Calculated properties

With optB88-vdW, we obtain for orthorhombic Ba3SrSn8 (Pmn21) (remark: doubtful: it includes the strain energy of another functional's geometry) an enthalpy of formation of -0.5 eV atom⁻¹. With PBEsol, we obtain for tetragonal BaPtZnGe2 (I-4m2) an enthalpy of formation of -0.6 eV atom⁻¹. With r2SCAN, we obtain for rhombohedral HgZnSSe (R3m) an enthalpy of formation of -0.5 eV atom⁻¹. Calculations on In2Ga3AsP4 (Imm2) with HSE06 (remark: doubtful: it includes the strain energy of another functional's geometry) yield an enthalpy of formation of -0.4 eV atom⁻¹. With PBEsol, we obtain for trigonal TiMoCN (P-3m1) an enthalpy of formation of -0.8 eV atom⁻¹. With SevenNet-l3i5 (machine-learned potential), we obtain for CaCuNiGa2 (I-4m2) an enthalpy of formation of -0.4 eV atom⁻¹. With HSE06, we obtain for tetragonal IrCuPt4 (I422) (remark: doubtful: it includes the strain energy of another functional's geometry) an enthalpy of formation of 0.3 eV atom⁻¹. With SevenNet-0 (machine-learned potential), we obtain for BaZn2GeSi (I4mm) an enthalpy of formation of -0.4 eV atom⁻¹. Calculations on BaLaAu2Sn2 (P-3m1) with MACE-MPA-0 (machine-learned potential) yield an enthalpy of formation of -0.8 eV atom⁻¹. Calculations on orthorhombic Ga3AlPBi3 (Amm2) with PET-OMat-S (machine-learned potential) yield an enthalpy of formation of 0.0 eV atom⁻¹. With r2SCAN, we obtain for ScPt2Ga (I-4m2) an enthalpy of formation of -1.0 eV atom⁻¹. Calculations on orthorhombic ZnTiO3 (Cmc21) with RPA@r²SCAN yield an enthalpy of formation of -2.6 eV atom⁻¹. Experimentally, ZnTiO3 (R-3) has a formation enthalpy of -309.1 kcal/mol (298 K).